1. Cs₂Pb₂(CO₃)₂(O₂) (No. 12): DFT-r2SCAN density 5.25 g/cm³, cohesive energy 4.66 eV/atom
2. In₂CrWO₆ (No. 148): DFT-r2SCAN largest atomic moment 2.37 μB, magnetisation 0.00 T, size of the spin polarisation at Fermi level 0.0 %, lead of parallel spins over the best other order -22 meV per magnetic atom
3. Lu₂AgCuSe₄ (No. 10): r2SCAN+rVV10 volume 22.4 Å³ per atom
4. CsMgF₃ (No. 194): r2SCAN0 volume 17.5 Å³ per atom
5. Gd₂Ge₂WSiO₁₂ (No. 5): PBE+U volume 12.0 Å³ per atom
6. LiFe2O3 (P2): r2SCAN+U+rVV10 largest atomic moment 3.86 μB, magnetisation 0.00 T, lead of parallel spins over the best other order -34 meV per magnetic atom
7. Ba₃PtC₂ (No. 148): DFT-HSE06 largest atomic moment 0.02 μB, magnetisation 0.01 T
8. Ta₂NiTe₃ (No. 11): r2SCAN+rVV10 volume 23.4 Å³ per atom